First-principles data

Within DFT-r2SCAN, monoclinic O11 Sc2 Te4 (C2/c, no. 15) is found to have a shear modulus of 40 GPa and a Young's modulus of 100 GPa.